Computed values

Task: estimate the HSE06 result for the gallium-vacancy pair (Ga_Al–V_Al) in AlN (charge -1, spin 1, about C1 symmetry, nucleus: Al with 4 N at 1.86 to 1.89 Å, 1.89 Å from the atom with the most spin).
Answer: e²qQ/h of ²⁷Al 4.21 MHz, ηQ 0.83, spin density integrated over the atom's Voronoi cell 0.004 electrons, net s-electron spin within the atom's projector augmented-wave sphere -0.003 electrons, p contribution to the site's PAW-sphere spin magnetisation -0.004 electrons and d-orbital spin population in the atom's PAW sphere 0.005 electrons